Simulation summary

Formula, Symmetry, Functional, Computed lowest direct band-gap energy E_dir [eV]
RbCN, "Pmmn, #59", DD-PBE0, 10.20